Simulation summary

formula; symmetry; case; functional; remark; electron effective mass m* [m0]
AuNa2K3O2Te; P-4m2, No. 115; (001)-plane biaxial strain: +2%, cell clamped out of plane; GGA-PBEsol; doubtful; 1.12